DFT (LDA) gives lead magnesium sulfide (Pb3MgS4) (space group #38) a harmonic average of the effective mass of holes over crystal directions of 0.198 m_0.
DFT-PBEsol predicts that MgCd2Zn5S8 (space group P3m1) (remark: doubtful: two programs disagree under PBEsol) has a harmonic average of the effective mass of holes over crystal directions of 0.623 m_0.
DFT-r2SCAN predicts that ordered AlP0.5As0.25Sb0.25 (space group #111) has a harmonic average of the effective mass of holes over crystal directions of 0.282 m_0, a Voigt–Reuss–Hill shear modulus of 44.19 GPa, a modulus of elasticity (Hill average) of 111.1 GPa, a second-order elastic constant C11 of 117.1 GPa and a second-order elastic constant C12 of 56.09 GPa.
DFT-r2SCAN predicts that KLi2Sb (space group R-3m) has a harmonic average of the effective mass of holes over crystal directions of 0.344 m_0.
MS-B86bl gives Al2NP (space group #31) (remark: doubtful) a harmonic average of the effective mass of holes over crystal directions of 0.406 m_0.
MS0 predicts that calcium tin sulfide (CaSn2S3) (space group #164) has a harmonic average of the effective mass of holes over crystal directions of 0.212 m_0.
MN15-L predicts that InCaO2Br (space group #12) (remark: doubtful) has a harmonic average of the effective mass of holes over crystal directions of 2.613 m_0.
HSE06+D3(BJ) gives AlInTeS2 (space group #8) (remark: doubtful) a harmonic average of the effective mass of holes over crystal directions of 0.458 m_0.
DFT-r2SCAN gives InTlBa2Br5Cl (space group #1) (remark: doubtful) a harmonic average of the effective mass of holes over crystal directions of 2.149 m_0.
PBEsol+D3(BJ) gives beryllium cadmium selenide (BeCd4Se5) (space group #82) a harmonic average of the effective mass of holes over crystal directions of 0.210 m_0.
DFT-PBEsol predicts that Cs3SO4H (space group #215) has a harmonic average of the effective mass of holes over crystal directions of 0.518 m_0, a Voigt–Reuss–Hill shear modulus of 11.16 GPa, a modulus of elasticity (Hill average) of 28.47 GPa, a second-order elastic constant C11 of 37.41 GPa and a second-order elastic constant C12 of 13.00 GPa.
rVV10 predicts that La2CF2 (space group P-3m1) has a harmonic average of the effective mass of holes over crystal directions of 3.382 m_0, a Voigt–Reuss–Hill shear modulus of 46.38 GPa, a modulus of elasticity (Hill average) of 120.1 GPa, a second-order elastic constant C11 of 161.1 GPa and a second-order elastic constant C12 of 72.76 GPa.
vdW-DF3-opt2 gives rubidium indium bismuth iodide (RbIn2BiI6) (space group #146) a harmonic average of the effective mass of holes over crystal directions of 0.798 m_0.
DFT-PBEsol predicts that sodium cadmium gallium sulfide (NaCd2GaS4) (space group #121) has a harmonic average of the effective mass of holes over crystal directions of 0.442 m_0, a Voigt–Reuss–Hill shear modulus of 15.19 GPa, a modulus of elasticity (Hill average) of 41.39 GPa, a second-order elastic constant C11 of 74.50 GPa, a second-order elastic constant C12 of 45.22 GPa and a second-order elastic constant C13 of 45.25 GPa.
rVV10 predicts that Zr3S5Te (space group #157) has a harmonic average of the effective mass of holes over crystal directions of 0.576 m_0, a Voigt–Reuss–Hill shear modulus of 20.76 GPa, a modulus of elasticity (Hill average) of 51.37 GPa, a second-order elastic constant C11 of 112.5 GPa, a second-order elastic constant C12 of 23.47 GPa and a second-order elastic constant C13 of 9.33 GPa.
MS-B86bl predicts that sodium indium titanium fluoride (NaInTiF6) (space group #149) has a harmonic average of the effective mass of holes over crystal directions of 1.591 m_0.
DFT-r2SCAN predicts that potassium barium thallium iodide (KBa2TlI6) (space group #146) has a harmonic average of the effective mass of holes over crystal directions of 5.068 m_0.
AM05 predicts that ordered Hg0.25Mg0.75O (space group #115) has a harmonic average of the effective mass of holes over crystal directions of 1.161 m_0.
PBEsol+U+D3(BJ) predicts that copper hafnium bromide (Cu2HfBr6) (space group #148) (remark: doubtful) has a harmonic average of the effective mass of holes over crystal directions of 0.841 m_0.
vdW-DF2 gives ordered Cs0.75Rb0.25CaAs0.5Sb0.5 (space group #107) (remark: doubtful) a harmonic average of the effective mass of holes over crystal directions of 1.396 m_0.
DFT-r2SCAN predicts that NbRb2O3F (space group #107) has a harmonic average of the effective mass of holes over crystal directions of 1.663 m_0.
DFT-r2SCAN predicts that CsNaK4I6 (space group C2/m) has a harmonic average of the effective mass of holes over crystal directions of 1.234 m_0, a Voigt–Reuss–Hill shear modulus of 6.17 GPa, a modulus of elasticity (Hill average) of 15.77 GPa, a highest zone-center phonon frequency of the computed cell of 132.1 cm^-1, an alloy formation enthalpy from the P-3m1 parent compounds NaK2I3 and CsK2I3 of 15.14 meV per atom and a Hill-averaged Poisson ratio of 0.279.
DFT-r2SCAN gives double perovskite CaHe2ZrF6 (remark: doubtful) a harmonic average of the effective mass of holes over crystal directions of 4.639 m_0.
DFT-PBEsol gives InGa4AlN6 (space group P3m1) a harmonic average of the effective mass of holes over crystal directions of 0.595 m_0, a Voigt–Reuss–Hill shear modulus of 93.87 GPa, a modulus of elasticity (Hill average) of 239.4 GPa, a second-order elastic constant C11 of 311.8 GPa and a second-order elastic constant C12 of 119.0 GPa.